compound; symmetry; case; functional; remark; electron effective mass [m_0]
Pd2GeO6; C2/m; 2D form, N = 3 layers; r2SCAN+D3(BJ); -; 1.03
ZnMg3Te4; Cm; -; DFT (PBEsol); -; 0.16
Cs2AgFeCl6; Fm-3m; -; DFT (r2SCAN); "not the ground state; doubtful"; 8.26
ZnInLaTe2Se; Pm; -; DFT (r2SCAN); -; 0.28
Mg4ZnS3Se2; Cm; -; DFT (r2SCAN); -; 0.24
Al4CdSb4S; R3m; -; DFT (r2SCAN); -; 0.17
InGa2Al3P6; R3; -; mBJ; -; 0.35
Au8Cs2Rb2As3P; C222; -; DFT (PBEsol); doubtful; 0.27
Zn2Mg2Hg2SSe5; Cm; -; DFT (r2SCAN); -; 0.14
SrPb3O4; Cmmm; -; DFT (r2SCAN); doubtful: the gap is so narrow that the bands may be inverted; 0.10
SbAsP6; R3; -; r2SCAN+D3(BJ); -; 0.74
Au2CaSiS4; I222; -; SCAN+rVV10; -; 0.28
CdBeSSe; P3m1; -; HISS; -; 0.21
Zn4CdSeTe4; Imm2; -; DFT (r2SCAN); -; 0.11
PbCdI4; C2/m; -; rVV10; -; 0.37
ZnCdSiGeAs4; I-4; -; hybrid DFT (HSE06); -; 0.07
LiH2N; C2/c; 2D form, 1L nanosheet; GLLB-SC; -; 0.66
Be7MgC4; P-43m; -; r2SCAN+D3(BJ); -; 0.29
SnHf3S8; P2/m; 2D form, N = 2 layers; rVV10; -; 0.33
SnHfGe2O8; Imm2; -; SG4; -; 0.27
W3Se5Te; Cm; -; r2SCAN+D3(BJ); doubtful; 0.51
As2OSe2; C2/m; -; HSE06+D3; -; 0.42
Li2KAs; R-3m; -; DFT (PBEsol); -; 0.17
Zn6Mg2Cs2As3P3; C2; -; DFT (PBEsol); -; 0.21